Ti₂CuAl in No. 47, under +4.5% shear between [001] and [100]
functional: PW91
mean density of states in a window of roughly ±0.2 eV centred on EF: 1.020 states/eV per atom

InSn in No. 221
functional: DFT (PBEsol)
mean density of states in a window of roughly ±0.2 eV centred on EF: 0.511 states/eV per atom
mean Fermi velocity ⟨vF⟩: 13.35 10⁵ m/s
stiffness matrix element C11: 40.64 GPa
stiffness matrix element C12: 55.38 GPa
stiffness matrix element C44: 15.06 GPa

Zr3Sn in Fm-3m, +4.5% uniaxial strain along [111], other dimensions held
functional: PBE+SOC
mean density of states in a window of roughly ±0.2 eV centred on EF: 1.526 states/eV per atom
mean Fermi velocity ⟨vF⟩: 2.036 10⁵ m/s

TiFe3O6 in R3, -1% biaxial strain in the (0001) plane
functional: DFT (PBE)
mean density of states in a window of roughly ±0.2 eV centred on EF: 0.592 states/eV per atom
spin polarisation near the Fermi level: -62.83 %
highest spin magnetic moment among all atomic sites: 3.571 Bohr magnetons
strain energy: 2.365 meV atom⁻¹
mean biaxial stress (tension positive): -3.145 GPa